Calculated properties

We ran DFT-PBE on rock-salt KBr in Fm-3m and found that its directional harmonic mean hole mass ⟨1/m_h*⟩⁻¹ is 1.444 m₀. When A15 V3Ga in Pm-3n (+5.4% shear strain between [001] and [110]) is calculated with SevenNet-0 (machine-learned potential), the elastic strain energy is 5.871 meV/atom and the shear stress τ is 2.551 GPa.